Calculated properties

| Crystal | Case | Theory | Fermi-referenced Mo 3d5/2 XPS binding energy calibrated to a single measured peak [eV] | Mo 3d5/2 BE shift from the substrate signal [eV] | Mo 3d5/2 BE shift from the substrate line (initial-state part only) [eV] | Screening component of the substrate-referenced molybdenum 3d5/2 binding-energy shift [eV] |
|---|---|---|---|---|---|---|
| Mo(110)-(2×1) with 0.5 ML of O in threefold hollow sites | surface Mo atom (bonded to 2 O and 10 Mo, and to O of the adsorbate; 1.1 Å below the adsorbate-free surface's top heavy atom) beside intact adsorbed MeOH, adsorbed at a surface density of 0.89 × 10¹⁴ per cm² | r²SCAN ΔSCF on r²SCAN+rVV10 geometries | 228.37 | 0.47 | 0.54 | -0.07 |